| Compound | Space group | Theory | Result |
|---|---|---|---|
| Ag₃Ga₈Tb₃ | Immm | r2SCAN | reflectance (450 nm) 59 %; reflectance (550 nm) 59 %; reflectance (633 nm) 61 %; reflectance (650 nm) 61 % |
| In₄MgSn₅ | P4/mmm | r2SCAN | states at Fermi level with spin-orbit coupling 0.47 per eV per atom |
| C₁₆H₁₃BrO₂S | P1̄ | r²SCAN+rVV10 | nearest neighbours (C–H) 1.08 Å; nearest neighbours (C–O) 1.37 Å; nearest neighbours (C–C) 1.38 Å; nearest neighbours (O–S) 1.50 Å; nearest neighbours (C–Br) 1.90 Å |
| CoFeNiO₄ | Imma | r²SCAN+U | electron density of states mass 5.4 m_e; effective density of conduction states at 300 K 3.2e+20 per cm³; distance to the next conduction band of its spin 0.13 eV; distance to the conduction bottom of the other spin 0.08 eV; hole mass 1.9 m_e; hole density of states mass 3.1 m_e |
| Al₂IrPdTi₂ | P6̄m2 | r2SCAN | electrons per atom (filled shells, Ti 3d) 2.9; band centre from the Fermi level (filled shells, Ti 3d) -1.95 eV; electrons per atom (filled shells, Ir 5d) 8.1; band centre from the Fermi level (filled shells, Ir 5d) -3.36 eV; electrons per atom (filled shells, Pd 4d) 9.3; band centre from the Fermi level (filled shells, Pd 4d) -4.05 eV |
| CaGa₄Mg₈ | I4/mmm | r2SCAN | mean Bader charge (Ca) 1.30 e; mean Bader charge (Ga) -2.49 e |
| NaAg2AsO4 | I-42m | HSE06 | computed band gap 2.23 eV |
| BPd₄Sn | Cmc2₁ | r2SCAN | mean Bader charge (Pd) -0.24 e; mean Bader charge (Sn) 0.73 e; mean Bader charge (B) 0.24 e |